ωB97M-V//ωB97X-D3(BJ) run on gas-phase dissociation InMe2(SiCl3)⁻ → InMe2⁻ + SiCl3 (remark: not checked against measurements) finished: dissociation energy at 0 K = 2.93 eV
ωB97M-V//ωB97X-D3(BJ) run on gas-phase dissociation SiHMe⁺ → SiMe⁺ + H (remark: not checked against measurements) finished: dissociation energy at 0 K = 1.75 eV
ωB97M-V//ωB97X-D3(BJ) run on the gas-phase dissociation Si(NMe2)(OH)⁺ → Si(NMe2)⁺ + OH (remark: not checked against measurements) finished: dissociation energy at 0 K = 3.12 eV
ωB97M-V//ωB97X-D3(BJ) run on the gas-phase dissociation CrOF3⁺ → CrF3⁺ + O (remark: not checked against measurements; unsure, as CCSD(T) disagrees; the double hybrid and the other functionals disagree) finished: dissociation energy at 0 K = 3.29 eV
ωB97M-V//ωB97X-D3(BJ) run on gas-phase dissociation Mg(NEt2)(OH)⁻ → Mg(OH) + NEt2⁻ (remark: not checked against measurements) finished: dissociation energy at 0 K = 2.51 eV
ωB97M-V//ωB97X-D3(BJ) run on cleavage of free WF3Cl⁺ into WF2Cl and F with the charge retained on the F fragment (remark: not checked against measurements) finished: dissociation energy at 0 K = 13.99 eV
ωB97M-V//ωB97X-D3(BJ) run on reaction HfF3(NH3)⁺(g) → HfF2(NH3)⁺(g) + F(g) (remark: not checked against measurements) finished: dissociation energy at 0 K = 6.85 eV
ωB97M-V//ωB97X-D3(BJ) run on gas-phase dissociation LaMeCl2⁻ → LaCl2 + CH3⁻ (remark: not checked against measurements) finished: dissociation energy at 0 K = 3.89 eV